First-principles data

Within r²SCAN, CsKPH (P3m1) (remark: without LO-TO splitting) is found to have a highest Γ-point phonon frequency of 2193 cm-1.
Si2CGe (Pmn2_1) was studied in r²SCAN, where its volume equals 14.8 Å^3/atom.
Within PBEsol, Cs2GeCl5I (I4mm) (+1.5% biaxial strain in the (110) plane, other dimensions held) (remark: without LO-TO splitting) is found to have a highest Γ-point phonon frequency of 297 cm-1.
cubic GaN (-1.5% uniaxial strain along [111]) was studied in LDA, where its total energy per atom referenced to zero strain equals 2.912 meV per atom and its σ (uniaxial, tension positive) equals -5.549 GPa.
Within HSE06, MgPb3S3Se (R3m) is found to have a unit-cell parameter a of 4.106 angstrom, a c lattice constant of 40.96 angstrom, a calculated density of 6.838 g/cm^3 and a mean nearest-neighbour distance of 2.884 angstrom.
Within HSE12, Ag2In2SeS3 (C2) (+1.5% biaxial strain in the (001) plane, other dimensions held) is found to have a frequency of the lowest Γ-point optical mode (negative values denote imaginary frequencies) of 39.37 cm-1.
Nb4ZnGeC2 (P-6m2) (on the lattice of Nb4AlGeC2) was studied in SG4, where its average DOS within approximately ±0.2 eV of the Fermi level equals 0.434 states/eV per atom.
Ca2MgVO4 (Cmmm) was studied in PBEsol (remark: not the ground state), where its formation energy equals -2.48 eV per atom.